{"formula": "Ta2NbMn3", "sg": "P4/mmm, No. 123", "xc": "r2SCAN meta-GGA", "imaginary part of the interband dielectric function at 0.5 eV": 2.1, "imaginary part of the interband dielectric function at 0.75 eV": 1.8, "imaginary part of the interband dielectric function at 1 eV": 7.5, "imaginary part of the interband dielectric function at 1.25 eV": 21, "imaginary part of the interband dielectric function at 1.5 eV": 30, "imaginary part of the interband dielectric function at 2 eV": 38}
{"formula": "Cu5AgAl6", "sg": "P2/m", "xc": "r2SCAN meta-GGA", "imaginary part of the interband dielectric function at 0.5 eV": 57, "imaginary part of the interband dielectric function at 0.75 eV": 37, "imaginary part of the interband dielectric function at 1 eV": 47, "imaginary part of the interband dielectric function at 1.25 eV": 47, "imaginary part of the interband dielectric function at 1.5 eV": 46, "imaginary part of the interband dielectric function at 2 eV": 40}
{"formula": "SrCaAg4In2", "sg": "R-3m, No. 166", "xc": "r2SCAN meta-GGA", "imaginary part of the interband dielectric function at 0.5 eV": 61, "imaginary part of the interband dielectric function at 0.75 eV": 45, "imaginary part of the interband dielectric function at 1 eV": 27, "imaginary part of the interband dielectric function at 1.25 eV": 14, "imaginary part of the interband dielectric function at 1.5 eV": 10, "imaginary part of the interband dielectric function at 2 eV": 6.4}
{"formula": "Sr3Pd4Bi4", "sg": "Immm, No. 71", "xc": "r²SCAN+rVV10", "imaginary part of the interband dielectric function at 0.5 eV": 43, "imaginary part of the interband dielectric function at 0.75 eV": 28, "imaginary part of the interband dielectric function at 1 eV": 19, "imaginary part of the interband dielectric function at 1.25 eV": 13, "imaginary part of the interband dielectric function at 1.5 eV": 13, "imaginary part of the interband dielectric function at 2 eV": 8.4}
{"formula": "Ti6CN5", "sg": "C2/m, No. 12", "xc": "r2SCAN meta-GGA", "imaginary part of the interband dielectric function at 3 eV": 5.1, "imaginary part of the interband dielectric function at 5 eV": 9.6}
{"formula": "Au2GeSb", "sg": "Pmmn, No. 59", "xc": "r2SCAN meta-GGA", "imaginary part of the interband dielectric function at 3 eV": 9.5, "imaginary part of the interband dielectric function at 5 eV": 6.1}
{"formula": "Pd8Ge2Sb", "sg": "C2/m, No. 12", "xc": "r2SCAN meta-GGA", "imaginary part of the interband dielectric function at 3 eV": 10, "imaginary part of the interband dielectric function at 5 eV": 6.4}
{"formula": "Ag3O", "sg": "P21/m, No. 11", "xc": "r2SCAN meta-GGA", "imaginary part of the interband dielectric function at 0.5 eV": 9.9, "imaginary part of the interband dielectric function at 0.75 eV": 8.9, "imaginary part of the interband dielectric function at 1 eV": 7.2, "imaginary part of the interband dielectric function at 1.25 eV": 8.6, "imaginary part of the interband dielectric function at 1.5 eV": 9.5, "imaginary part of the interband dielectric function at 2 eV": 8.7}
{"formula": "LiLaSn2", "sg": "Cmcm", "xc": "r2SCAN meta-GGA", "imaginary part of the interband dielectric function at 0.5 eV": 48, "imaginary part of the interband dielectric function at 0.75 eV": 31, "imaginary part of the interband dielectric function at 1 eV": 31, "imaginary part of the interband dielectric function at 1.25 eV": 24, "imaginary part of the interband dielectric function at 1.5 eV": 20, "imaginary part of the interband dielectric function at 2 eV": 16}
{"formula": "LaV2Ge2", "sg": "I4/mmm, No. 139", "xc": "r2SCAN meta-GGA", "imaginary part of the interband dielectric function at 3 eV": 12, "imaginary part of the interband dielectric function at 5 eV": 9.5}
{"formula": "BaPd2As2", "sg": "P21/m, No. 11", "xc": "r2SCAN meta-GGA", "imaginary part of the interband dielectric function at 3 eV": 5.6, "imaginary part of the interband dielectric function at 5 eV": 7.3}
{"formula": "CaScAu2Si2", "sg": "P-6m2, No. 187", "xc": "r2SCAN meta-GGA", "imaginary part of the interband dielectric function at 3 eV": 20, "imaginary part of the interband dielectric function at 5 eV": 7.9}
{"formula": "Sc3Ir2Pd", "sg": "P4/mmm", "xc": "r2SCAN meta-GGA", "imaginary part of the interband dielectric function at 3 eV": 7.6, "imaginary part of the interband dielectric function at 5 eV": 16}
{"formula": "ScVGe", "sg": "P4/nmm, No. 129", "xc": "r2SCAN meta-GGA", "imaginary part of the interband dielectric function at 3 eV": 12, "imaginary part of the interband dielectric function at 5 eV": 6.6}
{"formula": "CuAg3", "sg": "C2/m, No. 12", "xc": "r2SCAN meta-GGA", "imaginary part of the interband dielectric function at 3 eV": 3.4, "imaginary part of the interband dielectric function at 5 eV": 3.9}
{"formula": "Ag5ZnAl6", "sg": "C2/m, No. 12", "xc": "r2SCAN meta-GGA", "imaginary part of the interband dielectric function at 0.5 eV": 115, "imaginary part of the interband dielectric function at 0.75 eV": 51, "imaginary part of the interband dielectric function at 1 eV": 35, "imaginary part of the interband dielectric function at 1.25 eV": 26, "imaginary part of the interband dielectric function at 1.5 eV": 22, "imaginary part of the interband dielectric function at 2 eV": 18}
{"formula": "Sr3O2F", "sg": "Cmcm, No. 63", "xc": "r2SCAN meta-GGA", "imaginary part of the interband dielectric function at 3 eV": 0.89, "imaginary part of the interband dielectric function at 5 eV": 1.2}
{"formula": "BaLaTi2O6", "sg": "P4/mmm, No. 123", "xc": "r²SCAN+U", "imaginary part of the interband dielectric function at 3 eV": 0.17, "imaginary part of the interband dielectric function at 5 eV": 5.1}
{"formula": "Sr2Mg6Au3", "sg": "P-62m, No. 189", "xc": "r2SCAN meta-GGA", "imaginary part of the interband dielectric function at 0.5 eV": 103, "imaginary part of the interband dielectric function at 0.75 eV": 48, "imaginary part of the interband dielectric function at 1 eV": 46, "imaginary part of the interband dielectric function at 1.25 eV": 26, "imaginary part of the interband dielectric function at 1.5 eV": 17, "imaginary part of the interband dielectric function at 2 eV": 7.7}
{"formula": "Y2ScAl2", "sg": "Immm", "xc": "r2SCAN meta-GGA", "imaginary part of the interband dielectric function at 3 eV": 8.3, "imaginary part of the interband dielectric function at 5 eV": 6.3}
{"formula": "MgNi", "sg": "Pm-3m, No. 221", "xc": "r2SCAN meta-GGA", "imaginary part of the interband dielectric function at 3 eV": 10, "imaginary part of the interband dielectric function at 5 eV": 3.1}
{"formula": "AgZn6Ga", "sg": "R-3, No. 148", "xc": "r2SCAN meta-GGA", "imaginary part of the interband dielectric function at 3 eV": 10, "imaginary part of the interband dielectric function at 5 eV": 2.2}
{"formula": "Mo2Mn3Fe", "sg": "P63/mmc", "xc": "r2SCAN meta-GGA", "imaginary part of the interband dielectric function at 3 eV": 26, "imaginary part of the interband dielectric function at 5 eV": 12}
{"formula": "Sc4MgZnGa2", "sg": "R-3m, No. 166", "xc": "r2SCAN meta-GGA", "imaginary part of the interband dielectric function at 3 eV": 12, "imaginary part of the interband dielectric function at 5 eV": 8.1}
{"formula": "Ca5RhPd2", "sg": "Pbam, No. 55", "xc": "r2SCAN meta-GGA", "imaginary part of the interband dielectric function at 3 eV": 7.0, "imaginary part of the interband dielectric function at 5 eV": 3.3}
{"formula": "LaPdZn3", "sg": "Cmcm", "xc": "r2SCAN meta-GGA", "imaginary part of the interband dielectric function at 3 eV": 6.9, "imaginary part of the interband dielectric function at 5 eV": 6.3}
{"formula": "Y3NiIn3Ga2", "sg": "P-62m, No. 189", "xc": "r2SCAN meta-GGA", "imaginary part of the interband dielectric function at 0.5 eV": 33, "imaginary part of the interband dielectric function at 0.75 eV": 29, "imaginary part of the interband dielectric function at 1 eV": 24, "imaginary part of the interband dielectric function at 1.25 eV": 25, "imaginary part of the interband dielectric function at 1.5 eV": 30, "imaginary part of the interband dielectric function at 2 eV": 23}
{"formula": "Hf2CuAl", "sg": "P4/mmm, No. 123", "xc": "r2SCAN meta-GGA", "imaginary part of the interband dielectric function at 0.5 eV": 57, "imaginary part of the interband dielectric function at 0.75 eV": 52, "imaginary part of the interband dielectric function at 1 eV": 39, "imaginary part of the interband dielectric function at 1.25 eV": 29, "imaginary part of the interband dielectric function at 1.5 eV": 29, "imaginary part of the interband dielectric function at 2 eV": 22}
{"formula": "HfCu2Ga3", "sg": "Cmmm, No. 65", "xc": "r2SCAN meta-GGA", "imaginary part of the interband dielectric function at 3 eV": 17, "imaginary part of the interband dielectric function at 5 eV": 8.9}
{"formula": "ScRhPdGa", "sg": "I-4m2, No. 119", "xc": "r2SCAN meta-GGA", "imaginary part of the interband dielectric function at 3 eV": 13, "imaginary part of the interband dielectric function at 5 eV": 12}
{"formula": "Mg2InSn2", "sg": "Cmmm, No. 65", "xc": "r2SCAN meta-GGA", "imaginary part of the interband dielectric function at 3 eV": 7.5, "imaginary part of the interband dielectric function at 5 eV": 3.2}
{"formula": "Ca2InBi4", "sg": "I4/mmm, No. 139", "xc": "r²SCAN+rVV10", "imaginary part of the interband dielectric function at 0.5 eV": 74, "imaginary part of the interband dielectric function at 0.75 eV": 51, "imaginary part of the interband dielectric function at 1 eV": 27, "imaginary part of the interband dielectric function at 1.25 eV": 23, "imaginary part of the interband dielectric function at 1.5 eV": 14, "imaginary part of the interband dielectric function at 2 eV": 9.3}